Simulation summary

* SiCl2SiCl3 adsorbed on Si-terminated CoSi2(111) precovered with 2.0 Co(Cp) per nm², 1.49 nm² cell: rev-vdW-DF2 d(Si_ads–Co_surf), shortest 2.22 Å, shortest silicon-silicon bond from adsorbate to surface 2.83 Å, longest Cl-Si bond length in the adsorbate 2.17 Å, Si–Si bond length in the adsorbate 2.40 Å